DFT results

Ba2InZn [Fm-3m, no. 225], (110) surface, film 8.7 angstroms in thickness by GGA-PBEsol -> electron work function 2.81 eV
Bi2Sb2Te3 [R-3m], (11-20) surface, 4.4 Å film by PBEsol+D3(BJ) (remark: doubtful: it includes the strain energy of another functional's geometry) -> surface formation energy 0.58 J/m2
Ca2MnSnSe4 [P2/m], neutral Sn-on-Se antisite (next to 3 Ca, 1 Mn and 2 Sn), 32-atom cell by r²SCAN+rVV10 (remark: doubtful: the run may have ended in a false, metastable or unconverged electronic or spin state) -> net μ_spin per cell 22 μ_B
Y5Ga2Sn [Fmmm], neutral Y vacancy (14-fold site), 32-atom cell, from the pure elements by HSE (remark: doubtful: it includes the strain energy of another functional's geometry) -> ΔEf 1.49 eV
Y2Hf2N3 [C2/m], (010) surface, 8.4 Å film by GGA-PBEsol -> electronic density of states near the Fermi level (within about 0.2 eV) 0.453 states/eV per atom
Y5Pd4In [P4/mmm] by r²SCAN+SOC -> electronic density of states near the Fermi level (within about 0.4 eV) 0.596 states/eV per atom
Co3Hf2Si4 [P2_1/c, no. 14], (001) surface, film 4.8 angstroms in thickness by HSE (remark: doubtful: it includes the strain energy of another functional's geometry) -> surface formation energy 2.45 J/m2
ordered InGaS1.5Se1.5 [R3, no. 146], neutral V(S), 40 atoms/cell by GGA-PBEsol -> average outward displacement of the defect's nearest neighbors 0.373 Å, displacement d_max of the most displaced host atom 0.590 Å
AlTi7 [Fm-3m, no. 225] by rev-vdW-DF2 -> electronic density of states near the Fermi level (within about 0.4 eV) 1.528 states/eV per atom
Sc5Ti3N8 [R-3m], neutral Ti-on-Sc antisite (site 3 of 3), 32-atom cell by r²SCAN -> electronic density of states near the Fermi level (within about 0.4 eV) 0.279 states/eV per atom
YHfCo4 [F-43m], neutral Hf-on-Y antisite, 24-atom cell, from the pure elements by PET-OMat-S (machine-learned potential) -> ΔEf -0.90 eV
ScIn3GaN5 [R3m], neutral N vacancy (next to 1 Ga and 3 In), 30-atom cell, from the pure elements by r²SCAN+D3(BJ) (remark: doubtful: it includes the strain energy of another functional's geometry) -> ΔEf 2.19 eV